DFT results

Formula; Case; Theory; Remark; Result
wurtzite-phase Al0.67Sc0.33N(0001) layer between two molybdenum (110) contacts held at the same potential; 8 cation planes thick, ordered alloy with zigzag chains of the rarer cation, bcc Mo strained to fit the film, single domain, with Ga in place of all the outermost cations at its top interface, polarized away from the top interface, planes counted from the interface that the polarization points away from; r2SCAN+rVV10; "not checked against measurements; an interface reacted"; "polar cation–anion off-centring along the film normal in cation layer 7 0.53 Å; polar cation–anion off-centring along the film normal in cation layer 8 0.56 Å"
short-circuited TiC(111)/wz-Ga0.67Sc0.33N(0001)/TiC(111) heterostructure with each electrode terminated by its C plane; 8-cation-plane film, zigzag-chain ordered alloy, rock-salt TiC electrodes strained in-plane to match the film, single domain, plane 1 at the interface that P points away from; r2SCAN+rVV10; "not checked against measurements; the electrode is strained by up to 6.3%; an electrode reconstructed; an interface reacted"; "polar cation–anion off-centring along the film normal in cation layer 7 0.58 Å; polar cation–anion off-centring along the film normal in cation layer 8 0.61 Å"
(001)-oriented polar orthorhombic Hf0.5Zr0.5O2 film (space group Pca2_1) between two short-circuited RuAl(110) electrodes; 8 cation planes thick, ordered alloy, CsCl-type RuAl strained to fit the film, abrupt single-domain model, polarization counted from cubic fluorite, with 1 O added for each outermost cation at its top interface, polarized away from the top interface, planes counted from the interface that the polarization points away from; r2SCAN+rVV10; "not checked against measurements; an electrode reconstructed"; polar cation–anion off-centring along the film normal in cation layer 7 0.30 Å
a shorted capacitor of wurtzite ZnO (0001) between RhAl(110) electrodes; 8 cation planes thick, CsCl-type RhAl strained to fit the film, abrupt single-domain model, planes counted from the interface that the polarization points away from; r2SCAN+rVV10; "not checked against measurements; the electrode is strained by up to 6.0%"; "polar cation–anion off-centring along the film normal in cation layer 7 0.65 Å; polar cation–anion off-centring along the film normal in cation layer 8 0.71 Å"